First-principles data

compound & space group & system & method & remark & result \\
\hline
Li4PdCdIn2 & R3m & neutral Cd-on-Li antisite (site 2 of 4), 32-atom cell, from the pure elements & PET-MAD-S 1.6 (machine-learned potential) & - & defect formation energy 0.20 eV \\
Ge$_2$BiSb$_3$Te$_8$ & Pm & free-standing 2D crystal, layer number N = 1 & DFT-LDA & doubtful & electron affinity 5.10 eV \\
Ga$_4$PAsSb$_2$ & P3m1 & neutral Ga antisite on the P site, 32 atoms per supercell & DFT (PBEsol) & - & theoretical ε(lowest unoccupied) − ε(highest occupied) 0.000 eV \\
B$_2$CSe & - & free-standing 2D crystal & DFT-LDA & - & theoretical energy band gap 0.42 eV \\